Simulation summary

YScSeS (R3m) / r2SCAN / Vzz at the Se nucleus 2.79 ×10²¹ V/m² / Se-site field-gradient asymmetry parameter 0.00 / Vzz at the S nucleus -0.92 ×10²¹ V/m² / S-site field-gradient asymmetry parameter 0.00 / magnitude of e²qQ/h at the S site 1.54 MHz / highest-frequency S NQR line 0.771 MHz
N6 Ti5 Zn1 (C2/m) / r2SCAN / Vzz at the Zn nucleus -0.19 ×10²¹ V/m² / Zn-site field-gradient asymmetry parameter 0.69 / magnitude of e²qQ/h at the Zn site 0.573 MHz / highest-frequency Zn NQR line 0.160 MHz
Mn1 O6 Pa1 Ra2 (I4/mmm) / r2SCAN+U / Vzz at the Ra nucleus 2.08 ×10²¹ V/m² / Ra-site field-gradient asymmetry parameter 0.00 / Vzz at the Mn nucleus 0.78 ×10²¹ V/m² / Mn-site field-gradient asymmetry parameter 0.01 / magnitude of e²qQ/h at the Mn site 6.19 MHz / highest-frequency Mn NQR line 1.86 MHz
La8 Ru2 Zn1 (C2/m) / r2SCAN / Vzz at the Ru nucleus -21.8 ×10²¹ V/m² / Ru-site field-gradient asymmetry parameter 0.15 / magnitude of e²qQ/h at the Ru site 243 MHz / highest-frequency Ru NQR line 72.5 MHz / Vzz at the Zn nucleus -10.9 ×10²¹ V/m² / Zn-site field-gradient asymmetry parameter 0.61
Ca1 Cu1 Sn2 (Immm) / r2SCAN / Vzz at the Cu nucleus 1.85 ×10²¹ V/m² / Cu-site field-gradient asymmetry parameter 0.86 / magnitude of e²qQ/h at the Cu site 9.85 MHz / highest-frequency Cu NQR line 5.50 MHz
Ca5O4(OH)2 (P-3m1) / r2SCAN+rVV10 / Vzz at the H nucleus 4.65 ×10²¹ V/m² / H-site field-gradient asymmetry parameter 0.00 / magnitude of e²qQ/h at the H site 0.321 MHz / highest-frequency H NQR line 0.241 MHz
Cu1 Sr2 (C2/m) / r2SCAN / Vzz at the Cu nucleus -2.87 ×10²¹ V/m² / Cu-site field-gradient asymmetry parameter 0.53 / magnitude of e²qQ/h at the Cu site 15.3 MHz / highest-frequency Cu NQR line 8.00 MHz
B1 Br6 P1 (Pnma) / r2SCAN+rVV10 / Vzz at the B nucleus 0.071 ×10²¹ V/m² / B-site field-gradient asymmetry parameter 0.66 / magnitude of e²qQ/h at the B site 0.070 MHz / highest-frequency B NQR line 0.037 MHz / Vzz at the P nucleus -8.56 ×10²¹ V/m² / P-site field-gradient asymmetry parameter 0.01
Sc3I7Br (P3m1) / r2SCAN+rVV10 / Vzz at the Sc nucleus 1.55 ×10²¹ V/m² / Sc-site field-gradient asymmetry parameter 0.17 / magnitude of e²qQ/h at the Sc site 8.24 MHz / highest-frequency Sc NQR line 1.76 MHz / Vzz at the Br nucleus -3.19 ×10²¹ V/m² / Br-site field-gradient asymmetry parameter 0.00
P1 S4 Se3 Y8 (R3̄m) / r2SCAN / Vzz at the P nucleus -0.02 ×10²¹ V/m² / Vzz at the Se nucleus 1.52 ×10²¹ V/m² / Se-site field-gradient asymmetry parameter 0.26
Al4 Co1 Rh2 (P4/mmm) / r2SCAN / Vzz at the Al nucleus 1.41 ×10²¹ V/m² / Al-site field-gradient asymmetry parameter 0.71 / magnitude of e²qQ/h at the Al site 5.01 MHz / highest-frequency Al NQR line 1.39 MHz
NbAuAl (I4mm) / r2SCAN / Vzz at the Nb nucleus 5.16 ×10²¹ V/m² / Nb-site field-gradient asymmetry parameter 0.00 / magnitude of e²qQ/h at the Nb site 39.9 MHz / highest-frequency Nb NQR line 6.65 MHz / Vzz at the Al nucleus -1.04 ×10²¹ V/m² / Al-site field-gradient asymmetry parameter 0.00